HSE06 on r2SCAN geometries predicts that an O atom (bonded to 1 In, 2 Ga and 1 Zn; 3.20 Å from the defect) at an O vacancy (charge +2; the missing O was bonded to 1 In, 1 Ga and 1 Zn; nearest metals Ga at 2.3 Å, In at 2.5 Å, Zn at 2.7 Å, Ga at 2.7 Å and Ga at 3.2 Å) in amorphous InGaZnO4 (a-InGaZnO4) (remark: such values missed their lab check; a learned potential made the glass) has a ¹⁷O QCC (C_Q) of 1.44 MHz.
DFT (r2SCAN) gives an O atom (bonded to 1 In and 2 Zn; to 2 In and 2 Zn without the defect; 3.17 Å from the defect) at interstitial H (charge -1; as a hydroxyl; nearest metals Zn at 2.4 Å, Zn at 2.5 Å, In at 2.6 Å, In at 2.6 Å and In at 3.1 Å) in amorphous In-Ga-Zn-O (In:Ga:Zn = 5:1:6) (remark: such values missed their lab check; a learned potential made the glass; it may ionize in a larger cell; metals trap two of the electrons, and in HSE06 such forms are almost never as stable as charge +1; includes a lasting rearrangement of the glass) a ¹⁷O QCC (C_Q) of 5.42 MHz and an EFG tensor asymmetry of 0.65.
LAK on r2SCAN geometries gives an O atom (bonded to 2 In and 2 Zn; 2.97 Å from the defect) at an O vacancy (charge +2; the missing O was bonded to 3 In and 1 Ga; nearest metals Ga at 2.1 Å, In at 2.5 Å, In at 2.5 Å, In at 2.6 Å and Zn at 2.8 Å) in amorphous In-Ga-Zn-O (In:Ga:Zn = 4:1:1) (remark: such values missed their lab check; a learned potential made the glass; the sign means little, as η is near 1) a ¹⁷O QCC (C_Q) of 1.39 MHz.
HSE06 on r2SCAN geometries gives an O atom (bonded to 3 Ga at 1.87 to 1.95 Å) in amorphous In-Ga-Zn-O (In:Ga:Zn = 2:2:1) (quenched structure 7, no defects) (remark: such values missed their lab check; a learned potential made the glass) a ¹⁷O QCC (C_Q) of 6.66 MHz.
LAK on r2SCAN geometries predicts that an O atom (bonded to 2 In and 1 Ga; 3.68 Å from the defect) at an O vacancy holding two H (charge +2; as one H on metal and a hydroxyl; the missing O was bonded to 1 In and 2 Ga; nearest metals In at 2.0 Å, Ga at 2.2 Å, Ga at 2.2 Å, Ga at 3.2 Å and In at 3.3 Å) in amorphous In-Ga mixed oxide with a molar In-to-Ga ratio of 1:1 (remark: such values missed their lab check; a learned potential made the glass; the structure isn't a minimum in HSE06) has a ¹⁷O QCC (C_Q) of 4.44 MHz.
LAK on r2SCAN geometries predicts that an O atom (bonded to 3 In and 1 Zn; to 4 In without the defect; 3.51 Å from the defect) at interstitial H (charge +1; as a hydroxyl; nearest metals In at 2.5 Å, In at 2.7 Å, In at 2.7 Å, Zn at 2.8 Å and Zn at 2.9 Å) in amorphous In-Zn oxide (In:Zn = 1:1) (remark: such values missed their lab check; a learned potential made the glass; includes a lasting rearrangement of the glass) has a ¹⁷O QCC (C_Q) of 2.27 MHz.
LAK on r2SCAN geometries predicts that an O atom (bonded to 3 Ga and 1 Zn at 1.92 to 2.21 Å) in amorphous In-Ga-Zn-O (In:Ga:Zn = 1:2:1) (quenched structure 1, no defects) (remark: such values missed their lab check; a learned potential made the glass) has a ¹⁷O QCC (C_Q) of 3.61 MHz.
DFT (r2SCAN) predicts that an O atom (of a hydroxyl; neighbours Ga at 1.89 Å (which has 4 O), Ga at 2.00 Å (5 O); H at 0.973 Å; 0.97 Å from the defect) at an O vacancy holding two H (charge +2; as one H on metal and a hydroxyl; the missing O was bonded to 4 Ga; nearest metals Ga at 1.8 Å, Ga at 2.0 Å, Ga at 2.2 Å, Ga at 2.2 Å and Ga at 3.3 Å) in amorphous In-Ga oxide (In:Ga = 1:2) (remark: such values missed their lab check; a learned potential made the glass) has a ¹⁷O QCC (C_Q) of 7.56 MHz and an EFG tensor asymmetry of 0.60.
LAK on r2SCAN geometries gives an O atom (bonded to 4 Zn; 2.89 Å from the defect) at interstitial H (charge -1; as a hydroxyl; nearest metals Zn at 2.2 Å, Zn at 2.4 Å, Zn at 2.4 Å, Zn at 2.4 Å and Zn at 2.4 Å) in amorphous In-Zn mixed oxide with a molar In-to-Zn ratio of 1:3 (remark: such values missed their lab check; a learned potential made the glass; it may ionize in a larger cell; metals trap two of the electrons, and in HSE06 such forms are almost never as stable as charge +1) a ¹⁷O QCC (C_Q) of 1.43 MHz.
LAK on r2SCAN geometries predicts that an O atom (bonded to 2 In and 2 Ga; 3.25 Å from the defect) at an O vacancy holding two H (charge 0; as two H on metals; the missing O was bonded to 1 In and 3 Ga; nearest metals Ga at 2.1 Å, Ga at 2.1 Å, In at 2.3 Å, Ga at 2.8 Å and In at 3.5 Å) in amorphous In-Ga oxide (In:Ga = 1:5) (remark: such values missed their lab check; a learned potential made the glass) has a ¹⁷O QCC (C_Q) of 3.06 MHz.
DFT (r2SCAN) predicts that an O atom (bonded to 4 Zn at 1.94 to 2.05 Å) in amorphous In-Ga-Zn-O (In:Ga:Zn = 1:3:6) (quenched structure 3, no defects) (remark: such values missed their lab check; a learned potential made the glass) has a ¹⁷O QCC (C_Q) of -2.80 MHz and an EFG tensor asymmetry of 0.17.
LAK on r2SCAN geometries predicts that an O atom (bonded to 3 In at 2.08 to 2.16 Å) in amorphous In-Ga-Zn oxide (In:Ga:Zn = 3:1:1) (defect-free, quenched sample 3) (remark: such values missed their lab check; a learned potential made the glass) has a ¹⁷O QCC (C_Q) of 4.74 MHz.
DFT (r2SCAN) gives an O atom (bonded to 1 In and 2 Ga; 3.52 Å from the defect) at an O vacancy holding two H (charge +2; as one H on metal and a hydroxyl; the missing O was bonded to 1 In and 2 Ga; nearest metals Ga at 2.0 Å, In at 2.0 Å, Ga at 2.5 Å, Zn at 3.5 Å and Ga at 3.5 Å) in amorphous In-Ga-Zn oxide (In:Ga:Zn = 2:3:1) (remark: such values missed their lab check; a learned potential made the glass) a ¹⁷O QCC (C_Q) of 3.53 MHz and an EFG tensor asymmetry of 0.45.
DFT (r2SCAN) gives an O atom (bonded to 2 Ga and 2 Zn; 3.19 Å from the defect) at an O vacancy (charge +2; the missing O was bonded to 1 Ga and 2 Zn; nearest metals Ga at 1.9 Å, Zn at 2.9 Å, Ga at 2.9 Å, Zn at 3.0 Å and Zn at 3.1 Å) in amorphous Ga-Zn mixed oxide with a molar Ga-to-Zn ratio of 2:1 (remark: such values missed their lab check; a learned potential made the glass) a ¹⁷O QCC (C_Q) of -2.65 MHz and an EFG tensor asymmetry of 0.29.
LAK on r2SCAN geometries gives an O atom (bonded to 2 In and 2 Zn; 3.23 Å from the defect) at interstitial H (charge -1; as a hydroxyl; nearest metals Zn at 2.4 Å, Zn at 2.5 Å, In at 2.5 Å, In at 2.9 Å and In at 3.3 Å) in amorphous In-Ga-Zn-O (In:Ga:Zn = 5:1:3) (remark: such values missed their lab check; a learned potential made the glass; it may ionize in a larger cell; metals trap two of the electrons, and in HSE06 such forms are almost never as stable as charge +1; includes a lasting rearrangement of the glass) a ¹⁷O QCC (C_Q) of -2.71 MHz.
r2SCAN with semicore states predicts that an O atom (bonded to 1 Ga and 3 Zn at 1.88 to 2.11 Å) in amorphous Ga-Zn oxide (Ga:Zn = 1:5) (defect-free, quenched sample 1) (remark: such values missed their lab check; a learned potential made the glass; the sign means little, as η is near 1) has a ¹⁷O QCC (C_Q) of -2.88 MHz.
HSE06 on r2SCAN geometries predicts that an O atom (bonded to 4 In; 3.93 Å from the defect) at interstitial H (charge -1; as a hydroxyl; nearest metals In at 2.6 Å, In at 2.7 Å, In at 2.8 Å, In at 2.9 Å and In at 3.1 Å) in amorphous In-Ga mixed oxide with a molar In-to-Ga ratio of 3:1 (remark: such values missed their lab check; a learned potential made the glass; it may ionize in a larger cell; metals trap two of the electrons, and in HSE06 such forms are almost never as stable as charge +1; the sign means little, as η is near 1) has a ¹⁷O QCC (C_Q) of -1.96 MHz.
DFT (r2SCAN) predicts that an O atom (of a hydroxyl; neighbours Zn at 2.01 Å (which has 4 O), Ga at 2.04 Å (5 O), Zn at 2.23 Å (5 O); H at 0.987 Å; 0.99 Å from the defect) at interstitial H (charge +1; as a hydroxyl; nearest metals In at 2.5 Å, Zn at 2.5 Å, Zn at 2.5 Å, Ga at 2.7 Å and Ga at 3.0 Å) in amorphous In-Ga-Zn-O (In:Ga:Zn = 3:1:2) (remark: such values missed their lab check; a learned potential made the glass) has a ¹⁷O QCC (C_Q) of -4.90 MHz and an EFG tensor asymmetry of 0.68.
HSE06 on r2SCAN geometries gives an O atom (bonded to 2 In and 1 Ga at 1.83 to 2.15 Å) in amorphous In-Ga-Zn-O (In:Ga:Zn = 2:1:1) (quenched structure 7, no defects) (remark: such values missed their lab check; a learned potential made the glass) a ¹⁷O QCC (C_Q) of 4.84 MHz.
LAK on r2SCAN geometries gives an O atom (bonded to 3 Ga; 3.42 Å from the defect) at an O vacancy holding one H (charge -1; as H on metal; the missing O was bonded to 3 Ga; nearest metals Ga at 1.1 Å, Ga at 1.6 Å, Ga at 2.5 Å, Ga at 3.1 Å and Ga at 3.4 Å) in amorphous Ga2O3 (a-Ga2O3) (remark: such values missed their lab check; a learned potential made the glass; metals trap two of the electrons, and in HSE06 such forms are almost never as stable as charge +1) a ¹⁷O QCC (C_Q) of 5.63 MHz.
HSE06 on r2SCAN geometries predicts that an O atom (bonded to 4 In at 2.12 to 2.25 Å) in amorphous In2O3 (a-In2O3) (quenched structure 4, no defects) (remark: such values missed their lab check; a learned potential made the glass) has a ¹⁷O QCC (C_Q) of 2.11 MHz.
HSE06 on r2SCAN geometries predicts that an O atom (neighbours Ga at 1.81 Å (which has 3 O), Ga at 1.90 Å (4 O), Zn at 2.09 Å (4 O); 2.7 Å from the defect) at an O vacancy (charge +2; the missing O was bonded to 2 Ga and 1 Zn; nearest metals Ga at 2.3 Å, Zn at 2.7 Å, Ga at 3.2 Å, Ga at 3.4 Å and Zn at 3.5 Å) in amorphous In-Ga-Zn-O (In:Ga:Zn = 1:3:2) (remark: such values missed their lab check; a learned potential made the glass) has a ¹⁷O QCC (C_Q) of 4.54 MHz and an EFG tensor asymmetry of 0.62.
HSE06 on r2SCAN geometries gives an O atom (neighbours Ga at 1.85 Å (which has 5 O), In at 2.13 Å (5 O), In at 2.20 Å (5 O), In at 2.21 Å (6 O); 2.43 Å from the defect) at interstitial H (charge -1; as H on metal; nearest metals In at 2.0 Å, In at 2.0 Å, In at 2.5 Å, In at 3.0 Å and Zn at 3.1 Å) in amorphous In-Ga-Zn-O (In:Ga:Zn = 10:1:1) (remark: such values missed their lab check; a learned potential made the glass; usually not the lowest form at this charge) a ¹⁷O QCC (C_Q) of -2.20 MHz and an EFG tensor asymmetry of 0.61.
LAK on r2SCAN geometries gives an O atom (bonded to 1 In, 2 Ga and 1 Zn at 1.89 to 2.44 Å) in amorphous In-Ga-Zn-O (In:Ga:Zn = 1:1:2) (quenched structure 4, no defects) (remark: such values missed their lab check; a learned potential made the glass) a ¹⁷O QCC (C_Q) of 4.93 MHz.